Computed values

Calculations on A15 Cr3Ga with rev-vdW-DF2 yield a Cr spin moment of 0.00 μB.

Calculations on Tl4Nb2S11 (P-1) with LAK yield a formation energy of -0.73 eV/atom.